Calculated properties

formula	symmetry	theory	remark	result	measured
Fm-3m Au(111) on Pna21 ZnSiN2(010), fit 2	-	r2SCAN+rVV10	-	smallest cross-interface atomic separation 2.18 Å; potential step due to the interface dipole 0.0634 eV	-
D019 Ni₃Zr	-	r²SCAN	-	crystal density 8.65 g/cc; formation energy with respect to competing phases -32 meV/atom; energy of cohesion 5.35 eV/atom; DOS at the Fermi level 0.33 per eV per atom	density 8.3 g/cm³
CrFeV₂	Fm-3m	r²SCAN	-	B_0 113 GPa	-
SiGe (110) with a Pt₂Si overlayer	-	r2SCAN with HSE06 band edges	-	n-type Schottky barrier 0.890 eV; p-type Schottky barrier 0.144 eV	-
K (110) [Im-3m] on top of Be₂C (111) [Fm-3m]	-	r2SCAN+rVV10	-	smallest cross-interface atomic separation 3.61 Å; potential step due to the interface dipole 0.290 eV	-
monolayer MoS2 on Bi(0001)	-	r2SCAN+rVV10 with HSE06 band edges	this method failed a lab check: a barrier's change between two contacts, against spectra	n-type Schottky barrier 0.211 eV; p-type Schottky barrier 1.87 eV	-
Nb₃Pt (100) [Pm-3n] on top of LiCl (100) [Fm-3m]	-	r2SCAN+rVV10	-	smallest cross-interface atomic separation 2.69 Å; potential step due to the interface dipole 1.21 eV	-
single-layer InSe contacted by TaC (100)	-	r2SCAN+rVV10	-	rigid work of separation 0.550 J m-2; interfacial separation d_int 3.07 Å; work function Φ of the contact 3.60 eV; vacuum level (VL) shift due to the added sheet 0.541 eV	-
NaBr (110) [Fm-3m] on top of CdTe (110) [F-43m], fit 2	-	r2SCAN+rVV10	-	ideal work of separation 0.188 J m-2; smallest cross-interface atomic separation 2.88 Å; potential step due to the interface dipole -0.457 eV	-
CdTe/Cd0.625Mg0.375Te on CdTe(001)	-	HSE06 with spin–orbit coupling	-	CBO (Cd₀.₆₂₅Mg₀.₃₇₅Te − CdTe) 0.337 eV; VBO (CdTe − Cd₀.₆₂₅Mg₀.₃₇₅Te) 0.227 eV; computed band gap of CdTe 1.27 eV; computed band gap of Cd₀.₆₂₅Mg₀.₃₇₅Te 1.83 eV	-
Pbcm TlF(001) on P63/m Ba4Ta2O9(0001)	-	r2SCAN+rVV10	-	ideal work of separation 0.748 J m-2; smallest cross-interface atomic separation 2.45 Å; potential step due to the interface dipole 2.39 eV	-
stage-1 rubidium graphite	-	r²SCAN	-	B_0 105 GPa	-